Simulation summary

Q: What does r2SCAN+rVV10 give for CaY2HfTe6 [C2/m, No. 12] (element: Te)?
A: The surface tellurium vacancy formation energy is 3.64 eV.

Task: estimate the r2SCAN+rVV10 result for Mg2Sc2Te5 [P6_3/mmc, No. 194] (element: Te).
Answer: surface tellurium vacancy formation energy 3.46 eV

Task: estimate the r2SCAN+rVV10 result for CaLu2Te4 [R-3m] (element: Te).
Answer: surface tellurium vacancy formation energy 3.95 eV

Task: estimate the r2SCAN+rVV10 result for MgSc2HfTe6 [P-31m, No. 162] (element: Te).
Answer: surface tellurium vacancy formation energy 3.39 eV